{"formula": "(NH4)3Zn5In2F15", "sg": "C2", "xc": "r²SCAN", "ΔEf [eV/atom]": -1.70}
{"formula": "Ba4HfO6", "sg": "R-3c", "xc": "HSE06", "theoretical minimum vertical gap between the valence and conduction bands [eV]": 4.51}
{"formula": "Na2IrB", "sg": "Immm", "xc": "r²SCAN", "crystallographic density Dx [g cm⁻³]": 5.26, "energy relative to competing phases [meV atom⁻¹]": 540, "atomization energy per atom [eV/atom]": 3.57, "electronic DOS g(EF) [per eV per atom]": 0.35}
{"formula": "Mn5GaSi", "sg": "P4/nmm", "xc": "r²SCAN", "ΔEf [eV/atom]": -0.20}